Calculated properties

We ran DFT-PBEsol on the (11-20) surface of MgZnO2 (space group R-3m) (6.0 Å film) and found that its mean NN distance is 2.001 Å, its z_max − z_min of the slab's atomic positions is 4.438 Å and its minimum interatomic distance is 1.985 Å.
We ran DFT-PBEsol on the hexagonal Ti3Pb (0001) surface (space group P63/mmc) (9.5 Å thick) and found that its mean NN distance is 2.784 Å, its z_max − z_min of the slab's atomic positions is 7.835 Å and its minimum interatomic distance is 2.732 Å.
We ran DFT-r2SCAN on the (010) surface of VW3 (space group Cmmm) (6.7 Å film) and found that its mean NN distance is 2.651 Å, its z_max − z_min of the slab's atomic positions is 4.358 Å and its minimum interatomic distance is 2.639 Å.
We ran DFT-PBE on the (001) surface of baddeleyite-type TiO2 (space group P21/c) (10.0 Å film) and found that its mean NN distance is 1.842 Å, its z_max − z_min of the slab's atomic positions is 9.490 Å and its minimum interatomic distance is 1.778 Å.
When the (11-20) surface of InAlAsSb (space group R3m) (8.8 Å film) is calculated with DFT-PBE, the mean NN distance is 2.569 Å, the z_max − z_min of the slab's atomic positions is 7.236 Å and the minimum interatomic distance is 2.447 Å.
When the trigonal Tl4V2O7 (10-10) surface (space group P-3m1) (5.3 Å thick) is calculated with DFT-PBE, the mean NN distance is 1.973 Å, the z_max − z_min of the slab's atomic positions is 3.529 Å and the minimum interatomic distance is 1.643 Å.
When the monoclinic AlNbO4 (1 0 0) surface (17.5 Å thick) is calculated with DFT-PBE, the mean NN distance is 1.873 Å, the z_max − z_min of the slab's atomic positions is 16.11 Å and the minimum interatomic distance is 1.785 Å.
When the (110) surface of MgHgS2 (space group P4/mmm) (13.6 Å film) is calculated with DFT-PBE, the mean NN distance is 2.651 Å, the z_max − z_min of the slab's atomic positions is 11.25 Å and the minimum interatomic distance is 2.516 Å.
When the monoclinic ordered MgSe0.4Te0.6 (1 0 0) surface (space group C2/m) (4.6 Å thick) is calculated with DFT-r2SCAN, the mean NN distance is 2.706 Å, the z_max − z_min of the slab's atomic positions is 4.548 Å and the minimum interatomic distance is 2.570 Å.
We ran DFT-r2SCAN on the wurtzite CdTe (11-20) surface (11.5 Å thick) and found that its mean NN distance is 2.798 Å, its z_max − z_min of the slab's atomic positions is 9.634 Å and its minimum interatomic distance is 2.760 Å.
We ran DFT-PBEsol on the orthorhombic Mn2Fe3 (0 0 1) surface (space group Fmmm) (9.9 Å thick) and found that its mean NN distance is 2.385 Å, its z_max − z_min of the slab's atomic positions is 7.851 Å and its minimum interatomic distance is 2.383 Å.
When the orthorhombic ordered W0.5Mo0.5 (0 1 0) surface (space group Cmmm) (6.7 Å thick) is calculated with DFT-PBEsol, the mean NN distance is 2.661 Å, the z_max − z_min of the slab's atomic positions is 4.309 Å and the minimum interatomic distance is 2.655 Å.
When the (10-10) surface of hexagonal Pd2Ge (space group P-62m) (17.3 Å film) is calculated with DFT-PBEsol, the mean NN distance is 2.496 Å, the z_max − z_min of the slab's atomic positions is 15.67 Å and the minimum interatomic distance is 2.413 Å.
When a nanosheet of Hf2SnS5O is calculated with DFT-PBEsol, the mean NN distance is 2.357 Å, the z_max − z_min of the atomic positions is 3.235 Å, the cell parameter a is 3.589 Å, the cell parameter along the b axis is 18.18 Å, the mean bond length at the S site for 3-fold coordination is 2.539 Å and the mean bond length at the O site for 3-fold coordination is 2.164 Å.
We ran DFT (LDA) on the monoclinic ordered CoGe0.5Si0.5 (0 0 1) surface (space group P21) (13.4 Å thick) and found that its mean NN distance is 2.274 Å, its z_max − z_min of the slab's atomic positions is 12.69 Å and its minimum interatomic distance is 2.183 Å.
When the cubic Ru (1 1 1) surface (space group Fm-3m) (13.0 Å thick) is calculated with DFT (LDA), the mean NN distance is 2.603 Å, the z_max − z_min of the slab's atomic positions is 10.68 Å and the minimum interatomic distance is 2.578 Å.